formula	symmetry	system	theory	remark	classical capture barrier from the configuration-coordinate curves (hole capture at charge +2) [eV]
polar orthorhombic HfO$_{2}$	Pca2$_{1}$	nitrogen atom occupying an oxygen lattice site, on the O site with 3 Hf neighbours at a mean 2.10 Å, net spin 0 μB at charge +3 and 1 μB at charge +2	r²SCAN	it has rearranged away from the named sites; the carrier changes its orbital on the way; one vibration describes it poorly; such barriers missed their lab check, and real ones can be far lower	0.49